DFT results

aqueous SiH$_{3}$-Cl + H2O reaction (Si-Cl cleavage), +3 explicit H2O, pure H2O, associative by r²SCAN-D4/SMD//B3LYP-D4 (remark: this method missed its lab check) => Gibbs energy barrier at 25 °C (largest rise from the reactants or any minimum reached first) 20.2 kJ/mol, log10 of the Eyring rate per bond in s⁻¹ (25 °C, in pure water) 9.3
germanium (Ge), hydrogen at an interstitial site neighboring tin on a lattice site (H$_{i}$–Sn$_{Ge}$), M$_{tot}$ = 1 μ_B at q = 0, M$_{tot}$ = 0 μ_B at q = -1 by HISS + one-dimensional multiphonon theory with HSE06 coupling (remark: one charge is never the lowest (negative U); from an extrapolated curve; near or past the s-wave limit, so it only shows fast capture; such values missed their lab check badly, and real capture can be far faster) => direct multiphonon capture cross-section at 300 K (hole capture at charge -1) 1.5e-16 cm²
O-site N dopant in a-InGaZnO$_{4}$, O site, d(O–Ga) = 1.88, 1.96 Å, d(O–Zn) = 2.08 Å and d(O–In) = 2.28 Å in the defect-free cell by HSE (remark: a learned potential made the glass; not checked against measurements, and a related check on crystals missed; a single hole may be bound too weakly; one site in one model) => transition level below conduction band (+1/0) 0.36 eV, transition level below conduction band (0/-1) 1.13 eV, transition level above valence band (+1/0) 2.29 eV, transition level above valence band (0/-1) 1.52 eV
La$_{3}$Al$_{11}$ [Immm], r²SCAN geometry, a < b < c setting by LAK => ballistic conductance per area (across the (001) plane) 0.289 ×10¹⁵ S/m², ballistic conductance per area (across the (100) plane) 0.272 ×10¹⁵ S/m², ballistic conductance per area (across the (010) plane) 0.289 ×10¹⁵ S/m², ballistic conductance per area (across the (110) plane) 0.278 ×10¹⁵ S/m², ballistic conductance per area (across the (101) plane) 0.274 ×10¹⁵ S/m², ballistic conductance per area (across the (011) plane) 0.295 ×10¹⁵ S/m²
HCOOH* → COOH* + H* on Mo(110) precovered with 10.7 F/nm², periodic surface cell of 1.12 square nanometres by harmonic transition-state theory on rev-vdW-DF2 (remark: this method missed its lab check on clean surfaces' barriers; the layer rearranges into a higher form than its reference, and a lower one may exist; the layer has a lower arrangement that the search missed; the barrier may be too high, as the path starts above the reactants' lowest state) => log10 of the forward rate constant in s⁻¹ (200 °C) 9.1, log10 of the forward rate constant in s⁻¹ (300 °C) 9.7, log10 of the forward rate constant in s⁻¹ (400 °C) 10.2, log10 of the backward rate constant in s⁻¹ (300 °C, per site at unit coverages) 3.5
monoclinic HfO$_{2}$, space group P21/c, with Sc on 6.25% and Nb on 6.25% of cation sites, zero stress, one Hf$_{28}$Sc$_{2}$Nb$_{2}$O$_{64}$ special quasirandom structure (SQS) by HSE (remark: not checked against measurements) => shortest edge of the pseudocubic cell 5.113 Å, middle edge of the pseudocubic cell 5.162 Å, longest edge of the pseudocubic cell 5.292 Å
zirconium disilicide (ZrSi$_{2}$) [Cmcm], Zr-rich by 0.2 at.% by RPBE + transition-state theory with r²SCAN vibrations (remark: the same calculation in r2SCAN missed its lab check on diffusion in compounds; a lower path may exist) => Arrhenius activation energy at 300 °C of the net-transport (not tracer) diffusivity of whole formula units (along b) 2.21 eV, log10 of the net-transport (not tracer) diffusivity of whole formula units in cm²/s at 100 °C (along b) -37.9, log10 of the net-transport (not tracer) diffusivity of whole formula units in cm²/s at 300 °C (along b) -27.4, log10 of the net-transport (not tracer) diffusivity of whole formula units in cm²/s at 400 °C (along b) -24.5
an interstitial N2 molecule in amorphous In-Zn oxide (In:Zn = 1:2), at a site beside a void where it rests at charge 0 as an N2 molecule, with N bonded to no metal, and N bonded to no metal, Fermi level at the conduction band minimum, against N2 gas by HSE (remark: a learned potential made the glass; not checked against measurements; without dispersion; one site in one model) => formation energy (charge 0) 1.12 eV
Si-terminated MoSi$_{2}$(10$\bar{1}$1) slab (hexagonal bulk structure) with SiH$_{2}$I$_{2}$ adsorbed by RPBE//rev-vdW-DF2 (remark: the same calculation in rev-vdW-DF2 missed its lab check) => adsorption energy (negative if bound) 0.24 eV, formation energy (against HI(g), SiH4(g) and H2(g)) -0.99 eV
near-interface dangling-bond defect on a Si atom bonded to three O atoms, in SiO$_{2}$ on (001) silicon (model 4), 3.3 Å into the amorphous SiO2 from interface 1, total charge 0, reaction: Si• + H2 → Si-H + H by RPBE + transition-state theory with a kT/h prefactor (remark: one path at one site in one model; the same calculation in HSE06 missed its lab check) => log10 of the zero-point-corrected forward rate per second (at 125 °C) 6.4, log10 of the zero-point-corrected forward rate per second (at 400 °C) 9.3
TiSi2 [Fddd], S trapped at a vacancy of Ti by RPBE on rescaled r²SCAN geometries (remark: not checked against measurements) => log10 of the vacancies per host atom needed to trap half of the S (100 °C) -31.8, log10 of the vacancies per host atom needed to trap half of the S (400 °C) -18.0, log10 of the vacancies per host atom needed to trap half of the S (800 °C) -11.6
bixbyite scandium oxide, fluorine incorporated on the oxygen sublattice (F$_{O}$), defect charge of -1 by r²SCAN => Bader charge of Sc (one atom 5.5 Å from the defect's centre) 1.95 e
amorphous In-Ga-Zn oxide (In:Ga:Zn = 1:1:4), O atom (neighbours Zn at 1.90 Å (which has 3 O), Ga at 1.93 Å (5 O), In at 2.16 Å (4 O); 2.15 Å from the defect) at an O vacancy (charge +2; the missing O was bonded to 1 In and 3 Zn; nearest metals In at 1.6 Å, Zn at 2.5 Å, Zn at 2.5 Å, Zn at 2.7 Å and Ga at 3.0 Å) by r²SCAN (remark: such values missed their lab check; a learned potential made the glass) => quadrupole coupling C_Q of ¹⁷O 5.76 MHz, field-gradient asymmetry η 0.65
Ti(OiPr)4 adsorbed on hydroxylated monoclinic HfO2(-111), with 2.3 terminal OH and 2.3 bridging OH per nm², coverage 0.57 per nm², intact by rev-vdW-DF2//r²SCAN+rVV10 (remark: not checked against measurements) => adsorption energy (negative if bound) -2.66 eV
anatase TiO2 with 4 Ta for Ti and 1 Ti vacancy in 16 formula units, lowest arrangement found, stress-free, space group C2, the ideal anatase cell's axes a ≤ b by DFT-LDA (remark: the same calculation in PBEsol on the r2SCAN+rVV10 structure missed its lab check) => optical permittivity along a 6.33, optical permittivity along b 6.33, optical permittivity along c 5.80
hydrolytic Si–N scission by the acid H$_{3}$O⁺(aq) in a Si(NHSiH$_{3}$)$_{2}$(NH$_{2}$)-NH$_{2}$ cluster representing silicon nitride, 3 extra explicit H2O, [etchant] = 1 M, associative pathway by ωB97M-V/C-PCM//B3LYP-D4 (remark: this method missed its lab check) => Gibbs energy of the product complex relative to the separated reactants (25 °C) -96.1 kJ/mol
amorphous In-Ga-Zn-O (In:Ga:Zn = 1:2:1), O atom (bonded to 3 Ga; 2.93 Å from the defect) at interstitial H (charge +1; as a hydroxyl; nearest metals Ga at 2.4 Å, In at 2.6 Å, In at 2.7 Å, In at 2.9 Å and In at 3.0 Å) by LAK on r²SCAN geometries (remark: such values missed their lab check; a learned potential made the glass) => quadrupole coupling C_Q of ¹⁷O 5.13 MHz
interstitial oxygen in a stack of amorphous Al$_{2}$O$_{3}$ sandwiched between Mo(110) electrodes, 2.1 Å from the outermost atomic plane of the electrode at interface 1, 8.9×10¹³ cm⁻² by r²SCAN (remark: one site in one model; only its sign was checked against measurements) => shift of the electron barrier (positive if the effective work function rises) -0.05 eV
an O vacancy with added N near the interface of amorphous Al2O3 on amorphous InGaZnO4, 1.6 Å into the amorphous InGaZnO4 from interface 2 by HSE (remark: one site in one model; includes a wider rearrangement of the stack; a lower structure may be missing; not checked against measurements) => binding energy (positive if bound) relative to a free N atom (charge +2 before and after) 1.21 eV, binding energy (positive if bound) relative to a free N atom (Fermi level at the CBM of amorphous InGaZnO4) 4.31 eV
freestanding monolayer h-BN with Br substituted at the N site by HSE (remark: a lower bound, as the guest's own compounds aren't counted; not checked against measurements) => formation energy when neutral (B-rich, with Br from solid Br) 2.62 eV, formation energy when neutral (N-rich, with Br from solid Br) 5.29 eV
ruthenium (Ru) [P6$_{3}$/mmc], diffusion of interstitial carbon, along [001], the fastest diffusion direction, p(CH$_{4}$) = p(H$_{2}$) = 1 bar, assuming a dilute solution and no compound formation by RPBE + harmonic transition-state theory on rescaled r²SCAN geometries and vibrations (remark: the same calculation in r2SCAN missed its lab check on diffusivities) => log10 of the permeability in atoms/(m s) (100 °C) -25.3, log10 of the permeability in atoms/(m s) (400 °C) -1.6, log10 of the permeability in atoms/(m s) (800 °C) 9.6
clean NiAl(110) slab, surface Al atom (bonded to 6 Ni and 3 Al, and to N of the adsorbate; 0.1 Å above the adsorbate-free surface's top heavy atom) beside intact adsorbed benzotriazole, adsorbate coverage of 1.08 per nm² by RPBE ΔSCF on r²SCAN+rVV10 geometries (remark: its lab check passed, but had no case like this; its calibration, in a metal, may not carry over) => core-level Al 2p3/2 binding energy (from the Fermi level, calibrated to one measured line) 72.86 eV
HfF$_{4}$ in its bulk form [C2/c], etch reaction HfF4(s) + TMEDA(g) → HfF4(TMEDA)(g) (TMEDA = tetramethylethylenediamine) by rev-vdW-DF2//r²SCAN+rVV10 (remark: only r2SCAN+rVV10 has a lab check's verdict) => overall reaction energy per atom removed 0.13 eV
excess fluorine atom in a-Ta$_{2}$N, one cell, ground-state site, nearby Ta at 2.14, 2.16 and 2.21 Å by r²SCAN (remark: a most stable site has a host atom moved to another place, and a lower one may have been missed; a learned potential made the glass) => vibrational frequency of F in the fixed host (lowest of three modes) 248 cm⁻¹, vibrational frequency of F in the fixed host (middle of three modes) 341 cm⁻¹, vibrational frequency of F in the fixed host (highest of three modes) 410 cm⁻¹
clean RuAl(110) surface after uptake of 16.0 Cl atoms/nm², removal of one surface atom as RuCl4(g), in-plane supercell area: 1.00 nm2 by RPBE//r²SCAN+rVV10 (remark: not checked against measurements; a rebuilt layer, which a real surface needn't reach; an upper bound; its electronic state is in doubt; r2SCAN+rVV10's magnetism here may be an artefact) => removal energy (at the easiest site found, with any ligands taken from the surface) 2.08 eV
an isolated pair of neutral Cs and Bi atoms, lowest electronic state found, spin-unrestricted by scalar-relativistic r²SCAN => expectation value of S² (2.6 Å apart) 0.00, expectation value of S² (2.8 Å apart) 2.01, expectation value of S² (3 Å apart) 2.01
a-SiO$_{2}$ with an OH site density of 4.1 sites/nm², trichloro(propyl)silane adsorbed, 1.45 nm² periodic slab model by transition-state theory on rev-vdW-DF2//r²SCAN+rVV10 (remark: not checked against measurements; one patch of a glass that a learned potential made; the slab has a lower form) => Arrhenius activation energy of molecular desorption (250 °C) 0.67 eV, log10 of the rate constant of molecular desorption in s⁻¹ (150 °C) 9.7, log10 of the rate constant of molecular desorption in s⁻¹ (250 °C) 11.2, log10 of the rate constant of molecular desorption in s⁻¹ (350 °C) 12.2, log10 of the rate constant of molecular desorption in s⁻¹ (450 °C) 12.9
OsAl [Pm-3m] by GGA-PBEsol => lattice constant a 2.9927 Å [experiment: a = 3 Å (CsCl type, 298 K)]
gas-phase reaction Ni(dmamp)2 + H2O → Ni(OH)(dmamp) + Hdmamp, dmamp: 1-dimethylamino-2-methyl-2-propoxo by transition-state theory on ωB97M(2)//PBE0-D3(BJ) (remark: not checked against measurements; the saddle lies below the separated products; far from the other functionals; a ground state's spin is unsure; the products need a change of spin; the barrier from the reactants' complex may be much higher) => log10 of the rate per molecule in s⁻¹ under 100 Pa of the co-reactant (200 °C) -6.1, log10 of the rate per molecule in s⁻¹ under 100 Pa of the co-reactant (300 °C) -4.6, log10 of the rate per molecule in s⁻¹ under 100 Pa of the co-reactant (400 °C) -3.5
a-Si$_{3}$N$_{4}$ slab terminated by NH$_{2}$ (4.3 nm⁻²) and NH (4.3 nm⁻²), reaction N-H* + MoO2Br2 → N-MoO2Br* + HBr at a full inhibitor layer of acetylacetone (enol) (bound by Hacac + NH2* → C5H7O2* + NH3; 3.4 per nm²), 1.16 nm² periodic slab model by optB88-vdW//r²SCAN+rVV10 (remark: not checked against measurements; its edge-sharing tetrahedra may be unusually reactive; one patch of a glass that a learned potential made; other bonds change too; the slab has a lower form) => reaction energy (from the separated reactants to the adsorbed products) 0.17 eV
TiN(100) (bare) vs. a-Si$_{3}$N$_{4}$ (NH$_{2}$: 4.3 nm⁻², NH: 4.3 nm⁻²), initial uptake of (benzene)(1,3-cyclohexadiene)ruthenium after the inhibitor acetic acid (100 Pa; a layer with a one-molecule gap in each cell wherever it stays), at 10 Pa precursor by transition-state theory on optB88-vdW//r²SCAN+rVV10 (no better than guessing on published processes) (remark: r2SCAN+rVV10 missed its lab check on sticking probabilities; first steps on ideal surfaces, not a film's selectivity; one patch of a glass that a learned potential made; the limits are for a further step that takes 1 s or no time; the slab has a lower form; this approach missed its lab check on selectivity; uptake on Si3N4 may be too low; uptake on TiN(100) is rough) => lower limit of log10 of the uptake rate on TiN(100) over that on Si3N4 (150 °C) 10.3, lower limit of log10 of the uptake rate on TiN(100) over that on Si3N4 (250 °C) 6.0, lower limit of log10 of the uptake rate on TiN(100) over that on Si3N4 (350 °C) 3.2, upper limit of log10 of the uptake rate on TiN(100) over that on Si3N4 (150 °C) 20.7, upper limit of log10 of the uptake rate on TiN(100) over that on Si3N4 (250 °C) 19.7, upper limit of log10 of the uptake rate on TiN(100) over that on Si3N4 (350 °C) 17.8
the gas-phase dissociative electron attachment e⁻ + AsH2(NHMe) → AsH2 + NHMe⁻ by r²SCAN-D4//ωB97X-D3(BJ) (remark: not checked against measurements) => thermochemical threshold energy at 0 K 2.03 eV